Calculated properties

Q: What does G0W0@r²SCAN (with r²SCAN's spin-orbit coupling added) give for ordered As2Se1.5S1.5 (space group #26)?
A: The calculated least direct gap by G0W0 with spin-orbit coupling is 1.38 eV and the calculated excess of the least direct gap over the band gap by G0W0 with spin-orbit coupling is 0.12 eV.